Computed values

formula, space group, method, stiffness coefficient c11 [GPa], stiffness coefficient c12 [GPa], stiffness coefficient c13 [GPa], stiffness coefficient c22 [GPa], stiffness coefficient c23 [GPa], stiffness coefficient c33 [GPa]
orthorhombic ScZrGa2, Amm2, r²SCAN, 169, 88.3, 45.3, 153, 51.9, 229